{"formula": "Al1 Pt1 Ta6", "sg": "Pm-3, cubic", "case": "on the lattice of V6PtAl", "xc": "BLYP", "density of states within about 0.2 eV of the Fermi level [states/eV per atom]": 1.099}
{"formula": "Al2 Co1 Ir1", "sg": "P4/mmm, tetragonal", "case": "+3% biaxial strain in the (001) plane", "xc": "r2SCAN", "strain normal to the (001) plane [%]": -1.892}
{"formula": "Ba2Au2Sn", "sg": "C2/c", "xc": "PBEsol", "volume [Å³ per atom]": 28.8}
{"formula": "Co1 Rh1", "sg": "Pnma, orthorhombic", "xc": "r2SCAN+rVV10", "density of states within about 0.2 eV of the Fermi level [states/eV per atom]": 0.766, "spin polarisation near the Fermi level [%]": -51.96, "largest spin moment on one atom [μB]": 2.122}
{"formula": "C6H9N3S2", "sg": "P21, monoclinic", "case": "+1.5% biaxial strain in the (001) plane", "xc": "rVV10", "remark": "doubtful", "hole mass (harmonic mean over directions) [m_e]": 4.475}
{"formula": "C1 N1 Nb1 Zr1", "sg": "P4/mmm, tetragonal", "xc": "PBEsol", "volume [Å³ per atom]": 11.4}
{"formula": "Ca2 Cu4 Ga3 Mg1", "sg": "P-4m2, tetragonal", "xc": "r2SCAN+SOC", "energy of formation [eV per atom]": -0.29}
{"formula": "Cu1 P2 Si1", "sg": "I-42d, tetragonal", "case": "-2.4% uniaxial strain along [100]", "xc": "PBEsol", "volume [Å³ per atom]": 17.6}
{"formula": "Ag1 Al2 Ni1 Ru2", "sg": "P4mm, tetragonal", "case": "at 5 GPa", "xc": "r2SCAN", "volume [Å³ per atom]": 13.2}
{"formula": "Al1 As2 Ti5 Zr1", "sg": "Amm2, orthorhombic", "xc": "LDA", "theoretical band gap [eV]": 0.00}
{"formula": "As1 C2 Fe4 Se1", "sg": "P-6m2, hexagonal", "xc": "optB86b-vdW", "density of states within about 0.2 eV of the Fermi level [states/eV per atom]": 1.010, "spin polarisation near the Fermi level [%]": -39.11, "largest spin moment on one atom [μB]": 1.391}
{"formula": "Nb2 Ru1", "sg": "I4/mmm, tetragonal", "xc": "PBEsol", "theoretical band gap [eV]": 0.00}
{"formula": "LiNbO3-type lithium metatantalate", "case": "+2% uniaxial strain along [1-100]", "xc": "r2SCAN", "energy relative to the unstrained cell [meV/atom]": 2.437, "uniaxial stress, positive in tension [GPa]": 4.101}
{"formula": "Ir1 Sn1 Zr1", "sg": "P-62m, hexagonal", "xc": "optB86b-vdW", "density of states within about 0.2 eV of the Fermi level [states/eV per atom]": 0.199}
{"formula": "C17H22B10", "sg": "P-1, triclinic", "case": "at 6 GPa", "xc": "r2SCAN+D3(BJ)", "theoretical smallest direct gap [eV]": 1.933}
{"formula": "InAl4N2As3", "sg": "R3m", "case": "on the lattice of InGa4N2As3", "xc": "revTPSS", "density of states within about 0.2 eV of the Fermi level [states/eV per atom]": 0.074}